Computed values

[r²SCAN+U] Co2FeCl7 [C2/m]: mass density = 3.03 g cm⁻³, formation energy ΔEcp relative to the most competing phases = 15 meV per atom